Computed values

## Be1 Ge1 O6 Te1 in P42nm, no. 102
r2SCAN results
volume: 9.4 A^3/atom

## B3 Ca1 Ga1 O7 in Cmme, no. 67
r2SCAN results
magnetic moment per atom: 0.00 Bohr magnetons per atom

## Cd1 Cs1 Se1 Te2 Tl1 in Cc, no. 9
r²SCAN+rVV10 results
formation energy per atom: -0.67 eV per atom

## Cd1 Cs1 In1 S3 in Cmcm, no. 63
r²SCAN with the gap of HSE06, with independent particles results
k (film, λ = 193 nm): 1.64
film n at 193 nm: 1.97

## Au1 In2 Ir8 Sn7 Ta9 in I-4m2, no. 119, (001) face
r2SCAN results
remark: may be polar
surface energy σ: 1.90 J m-2

## Al1 Nb1 O3 in P-6m2, no. 187
r²SCAN+rVV10 results
shear modulus of elasticity: 139 GPa
elastic modulus (E): 353 GPa

## Al1 Ca1 N3 Ti1 in Cc, no. 9, (010) face
PBEsol results
surface energy σ: 1.61 J m-2

## Ag7 Se1 Tl1 in P4/nmm, no. 129
r²SCAN+rVV10 results
calculated energy gap: 0.00 eV

## Al4 Ge1 Si1 Te2 in I-42m, no. 121, wavelength: 248
HSE06 results
refractive index n at 248 nm from the HSE06 band structure: 2.86
optical birefringence at a wavelength of 248 nm based on the HSE06 electronic structure: 0.041

## Au7 Cs3 In10 in P-3m1, no. 164
r2SCAN results
volume: 30.0 A^3/atom

## Ca3Al2TiSi3O13F2 in P-1
an independent-particle absorption spectrum (r²SCAN, shifted to HSE06's gap) results
calculated optical absorption edge minus bandgap: 0.05 eV
birefringence (λ = 589 nm): 0.065
RI at 589 nm: 1.76

## Hg1 Na2 S4 Sn1 in I-4, no. 82
r2SCAN results
formation energy per atom: -0.80 eV per atom